Simulation summary

crystal  space group  method  lowest ω_opt(Γ) (< 0 if imaginary) [cm-1]
KNbS₃  R3̄  PBEsol  72.54